Simulation summary

| Compound | Symmetry | System | Functional | Remark | Result |
|---|---|---|---|---|---|
| corundum (aluminum(III) oxide) | - | Ge_Al–Y_Al, lowest-energy configuration for each charge state | HSE06 | its two charges lie on unlike sites or axes; not checked against measurements | ε(+1/-1) − E_VBM at ΔV/V = -1.5% (hydrostatic) 5.806 eV; ε(+1/-1) − E_VBM at ΔV/V = +1.5% (hydrostatic) 5.552 eV; defect level E(+1/-1) − E_v, (001) biaxial strain of -2% 5.981 eV; defect level E(+1/-1) − E_v, (001) biaxial strain of +2% 5.168 eV; CTL (+1/-1) from the valence band edge at -1% strain, [100] uniaxial loading, most favourable orientation 5.722 eV; CTL (+1/-1) from the valence band edge at +1% strain, [100] uniaxial loading, most favourable orientation 5.580 eV |
| CuAu-I ordered In0.5Ga0.5As | - | S_As–V_In, ordered phase of the alloy, minimum-energy defect configuration at each q | HSE06 | not checked against measurements | ε(-1/-2) − E_VBM at ΔV/V = -1.5% (hydrostatic) 0.478 eV; ε(-1/-2) − E_VBM at ΔV/V = +1.5% (hydrostatic) 0.469 eV; defect level E(-1/-2) − E_v, (001) biaxial strain of -2% 0.508 eV; defect level E(-1/-2) − E_v, (001) biaxial strain of +2% 0.425 eV; thermodynamic transition level (-1/-2) relative to the valence band maximum, uniaxial stress along [100] (tetragonal axes) giving -1% strain, energetically preferred orientation 0.485 eV; thermodynamic transition level (-1/-2) relative to the valence band maximum, uniaxial stress along [100] (tetragonal axes) giving +1% strain, energetically preferred orientation 0.472 eV |
| 4H-carborundum | - | Sc_Si–O_i, lowest-energy configuration for each charge state | HSE06 | the spin is unsure; not checked against measurements | ε(+1/0) − E_VBM at ΔV/V = -1.5% (hydrostatic) 0.327 eV; ε(+1/0) − E_VBM at ΔV/V = +1.5% (hydrostatic) 0.284 eV; defect level E(+1/0) − E_v, (001) biaxial strain of -2% 0.280 eV; defect level E(+1/0) − E_v, (001) biaxial strain of +2% 0.157 eV; CTL (+1/0) from the valence band edge at -1% strain, [100] uniaxial loading, most favourable orientation 0.240 eV; CTL (+1/0) from the valence band edge at +1% strain, [100] uniaxial loading, most favourable orientation 0.255 eV |
| zinc-blende CdTe | F-43m | Sn on Cd's site, in its lowest form at each charge | HSE06 | not checked against measurements | ε(+2/+1) − E_VBM at ΔV/V = -1.5% (hydrostatic) 0.660 eV; ε(+2/+1) − E_VBM at ΔV/V = +1.5% (hydrostatic) 0.668 eV; defect level E(+2/+1) − E_v, (001) biaxial strain of -2% 0.603 eV; defect level E(+2/+1) − E_v, (001) biaxial strain of +2% 0.575 eV; defect level E(+2/+1) − E_v, uniaxially stressed along [110] to -1% strain 0.622 eV; defect level E(+2/+1) − E_v, uniaxially stressed along [110] to +1% strain 0.640 eV |
| baddeleyite-type hafnium(IV) oxide | - | Sc_Hf–H_i, lowest-energy configuration for each charge state | HSE06 | the supercell may bias an open shell's anisotropy; not checked against measurements | ε(+1/0) − E_VBM at ΔV/V = -1.5% (hydrostatic) 0.332 eV; ε(+1/0) − E_VBM at ΔV/V = +1.5% (hydrostatic) 0.375 eV; defect level E(+1/0) − E_v, (001) biaxial strain of -2% 0.347 eV; defect level E(+1/0) − E_v, (001) biaxial strain of +2% 0.405 eV; defect level E(+1/0) − E_v, uniaxially stressed along [100] to -1% strain 0.351 eV; defect level E(+1/0) − E_v, uniaxially stressed along [100] to +1% strain 0.348 eV |
| zinc monoxide | - | Cu_Zn–In_Zn, lowest-energy configuration for each charge state | HSE06 | a doubtful electronic state; its two charges lie on unlike sites or axes; not checked against measurements | ε(+1/0) − E_VBM at ΔV/V = -1.5% (hydrostatic) 2.317 eV; ε(+1/0) − E_VBM at ΔV/V = +1.5% (hydrostatic) 2.308 eV; defect level E(+1/0) − E_v, (001) biaxial strain of +2% 2.298 eV; CTL (+1/0) from the valence band edge at -1% strain, [100] uniaxial loading, most favourable orientation 2.301 eV; CTL (+1/0) from the valence band edge at +1% strain, [100] uniaxial loading, most favourable orientation 2.307 eV |
| wurtzite GaN | P63mc | Mg on Ga's site next to Mn on Ga's site, in its lowest form at each charge | HSE06 | not checked against measurements | ε(0/-1) − E_VBM at ΔV/V = -1.5% (hydrostatic) 1.391 eV; ε(0/-1) − E_VBM at ΔV/V = +1.5% (hydrostatic) 1.304 eV; defect level E(0/-1) − E_v, (001) biaxial strain of -2% 1.322 eV; defect level E(0/-1) − E_v, (001) biaxial strain of +2% 1.151 eV; CTL (0/-1) from the valence band edge at -1% strain, [100] uniaxial loading, most favourable orientation 1.333 eV; CTL (0/-1) from the valence band edge at +1% strain, [100] uniaxial loading, most favourable orientation 1.328 eV |
| beta-Si3N4 | P63/m | C on N's site next to C on Si's site, in its lowest form at each charge | HSE06 | the supercell may bias an open shell's anisotropy; its two charges lie on unlike sites or axes; not checked against measurements | ε(0/-1) − E_VBM at ΔV/V = -1.5% (hydrostatic) 2.399 eV; ε(0/-1) − E_VBM at ΔV/V = +1.5% (hydrostatic) 2.110 eV; defect level E(0/-1) − E_v, (001) biaxial strain of -2% 2.619 eV; defect level E(0/-1) − E_v, (001) biaxial strain of +2% 1.853 eV; CTL (0/-1) from the valence band edge at -1% strain, [100] uniaxial loading, most favourable orientation 2.264 eV; CTL (0/-1) from the valence band edge at +1% strain, [100] uniaxial loading, most favourable orientation 2.165 eV |
| cubic diamond (carbon) | - | Be_C–Si_C, lowest-energy configuration for each charge state | HSE06 | - | ε(0/-1) − E_VBM at ΔV/V = -1.5% (hydrostatic) 3.996 eV; ε(0/-1) − E_VBM at ΔV/V = +1.5% (hydrostatic) 3.759 eV; (0/-1) transition level above the valence band maximum under -2% biaxial (001) in-plane strain, for the lowest-energy orientation 4.021 eV; (0/-1) transition level above the valence band maximum under +2% biaxial (001) in-plane strain, for the lowest-energy orientation 3.364 eV; CTL (0/-1) from the valence band edge at -1% strain, [110] uniaxial loading, most favourable orientation 3.954 eV; CTL (0/-1) from the valence band edge at +1% strain, [110] uniaxial loading, most favourable orientation 3.801 eV |
| zircon-type hafnium(IV) silicate | - | Si_Hf–Si_Hf, lowest-energy configuration for each charge state | HSE06 | not checked against measurements | ε(0/-2) − E_VBM at ΔV/V = -1.5% (hydrostatic) 4.295 eV; ε(0/-2) − E_VBM at ΔV/V = +1.5% (hydrostatic) 3.823 eV; defect level E(0/-2) − E_v, (001) biaxial strain of +2% 3.905 eV; CTL (0/-2) from the valence band edge at -1% strain, [100] uniaxial loading, most favourable orientation 4.199 eV; CTL (0/-2) from the valence band edge at +1% strain, [100] uniaxial loading, most favourable orientation 4.084 eV |
| monoclinic zirconium(IV) oxide | - | Ca_Zr–Ti_Zr, lowest-energy configuration for each charge state | HSE06 | the pair may not be bound; the supercell may bias an open shell's anisotropy; not checked against measurements | ε(-2/-3) − E_VBM at ΔV/V = -1.5% (hydrostatic) 4.422 eV; ε(-2/-3) − E_VBM at ΔV/V = +1.5% (hydrostatic) 4.307 eV; defect level E(-2/-3) − E_v, (001) biaxial strain of -2% 4.652 eV; defect level E(-2/-3) − E_v, (001) biaxial strain of +2% 4.137 eV; defect level E(-2/-3) − E_v, uniaxially stressed along [100] to -1% strain 4.413 eV; defect level E(-2/-3) − E_v, uniaxially stressed along [100] to +1% strain 4.301 eV |
| ordered Hf0.5Zr0.5O2 | Pc, no. 7 | N_O–Ta_Hf, ordered phase of the alloy, minimum-energy defect configuration at each q | HSE06 | the supercell may bias an open shell's anisotropy; not checked against measurements | ε(-1/-2) − E_VBM at ΔV/V = -1.5% (hydrostatic) 5.253 eV; ε(-1/-2) − E_VBM at ΔV/V = +1.5% (hydrostatic) 5.105 eV; defect level E(-1/-2) − E_v, (001) biaxial strain of -2% 5.212 eV; defect level E(-1/-2) − E_v, (001) biaxial strain of +2% 5.078 eV; defect level E(-1/-2) − E_v, uniaxially stressed along [100] to -1% strain 5.188 eV; defect level E(-1/-2) − E_v, uniaxially stressed along [100] to +1% strain 5.163 eV |